DFT results

Calculations on SmSeO3Cl in Pnma, orthorhombic with r2SCAN yield a net magnetic moment μ of 0.8 Bohr magnetons per atom.
With PBEsol, we obtain for Co4PtNi2(11-20) in R3m, rhombohedral (3.8 Å thick film) a net magnetic moment μ of 1.3 Bohr magnetons per atom.
With HSE12s, we obtain for Zr4CoAg(110) in P4/mmm, tetragonal (6.8 Å thick film) (remark: doubtful: the cells may be in different spin or electronic states, so their differences needn't come from the stated change) a net magnetic moment μ of 0.1 Bohr magnetons per atom.
With PBEsol, we obtain for Mn6WFe in Amm2 (remark: doubtful) a net magnetic moment μ of 0.8 Bohr magnetons per atom.